Calculated properties

| compound | system | theory | shortest interfacial Ta-Cu bond, adsorbate Ta to substrate Cu [Å] | shortest interfacial Cl-Cu bond, adsorbate Cl to substrate Cu [Å] | largest Δr(Ta–Cl) upon adsorption [Å] |
|---|---|---|---|---|---|
| TaCl5 adsorbed on the clean Cu(100) surface | adsorbed as the whole molecule, 0.99 per square nanometre | r²SCAN+rVV10 | 2.82 | 2.33 | 0.151 |